LiAlCl4 in Cmcm was studied in r2SCAN+rVV10, where its formation energy equals -2.0 eV per atom.